Simulation summary

product complex of the gas-phase ligand exchange PtH(CH3)(cod) + BH3 → PtH2(cod) + BH2CH3, singlet; cod: 1,5-cyclooctadiene by r2SCAN-D4//ωB97X-D3(BJ) (remark: not checked against measurements) -> enthalpy at 298 K relative to the separated reactants -154.4 kJ/mol
prereaction complex for gas-phase formation of Ta(PH2)Cl4 and HCl from TaCl5 and PH3 by protonolysis, singlet by r2SCAN-D4//ωB97X-D3(BJ) (remark: not checked against measurements) -> enthalpy at 298 K relative to the separated reactants -58.2 kJ/mol
reactant complex of the gas-phase protolysis MoO2(acac)2 + CH3CH(CH3)OH → MoO2(CH3CH(CH3)O)(acac) + Hacac, singlet; Hacac: acetylacetone (enol), acac: acetylacetonate by r2SCAN-D4//ωB97X-D3(BJ) (remark: not checked against measurements) -> enthalpy at 298 K relative to the separated reactants -40.1 kJ/mol
the reactant complex of the gas-phase protolysis Ti(NH2)2I2 + NH3 → Ti(NH2)3I + HI, singlet by PBE0-D3(BJ)//ωB97X-D3(BJ) (remark: not checked against measurements) -> enthalpy at 298 K relative to the separated reactants -63.6 kJ/mol
product complex in the Al(CH2)(CH3)2 + NH3 abstraction channel of the gas-phase Al(CH3)3 + NH2 reaction, doublet by PW6B95-D3(BJ)//ωB97X-D3(BJ) (remark: not checked against measurements) -> enthalpy at 298 K relative to the separated reactants -126.4 kJ/mol
reactant complex of the gas-phase reaction Al(CH3CH(CH3)O)(CH3)2 + Si(NH2)(OSiH3)3 → Al(CH3CH(CH3)O)(CH3)(NH2) + Si(CH3)(OSiH3)3, singlet; second reactant: a molecular model of an amino group on oxide; surface modeled: silicon oxynitride by r2SCAN-D4//ωB97X-D3(BJ) (remark: not checked against measurements) -> enthalpy at 298 K relative to the separated reactants -110.3 kJ/mol
intermediate in the gas-phase ligand-exchange reaction Ti(CH3)2Br2 + Al(CH3)3 → Ti(CH3)3Br + Al(CH3)2Br, singlet, with both the old and the new bonds by ωB97M-V//ωB97X-D3(BJ) (remark: not checked against measurements) -> enthalpy at 298 K relative to the separated reactants -29.5 kJ/mol
the product complex of the gas-phase abstraction Co(acac)2 + NH2 → Co(CH3C(O)CHC(CH2)O)(acac) + NH3, quintet; acac: acetylacetonate by PBE0-D3(BJ)//ωB97X-D3(BJ) (remark: not checked against measurements) -> enthalpy at 298 K relative to the separated reactants -89.8 kJ/mol
reactant complex of the gas-phase ligand exchange Pt(acac)2 + AlI3 → Pt(acac)I + Al(acac)I2, singlet; acac: acetylacetonate by r2SCAN-D4//ωB97X-D3(BJ) (remark: not checked against measurements) -> enthalpy at 298 K relative to the separated reactants -98.1 kJ/mol
the reactant complex of the gas-phase ligand exchange RhCl(PF3)2 + SiH(CH3)3 → RhH(PF3)2 + SiCl(CH3)3, singlet by PW6B95-D3(BJ)//ωB97X-D3(BJ) (remark: not checked against measurements) -> enthalpy at 298 K relative to the separated reactants -100.1 kJ/mol
the reactant complex of the gas-phase ligand exchange ReF6 + Al(C2H5)3 → Re(C2H5)F5 + Al(C2H5)2F, doublet by PW6B95-D3(BJ)//ωB97X-D3(BJ) (remark: not checked against measurements; strong spin-orbit coupling is left out) -> enthalpy at 298 K relative to the separated reactants -39.7 kJ/mol
reactant complex (RC) of the oxidative addition MoI4(g) + N2H4(g) → Mo(NH2)2I4(g), triplet by PBE0-D3(BJ)//ωB97X-D3(BJ) (remark: not checked against measurements) -> enthalpy at 298 K relative to the separated reactants -104.9 kJ/mol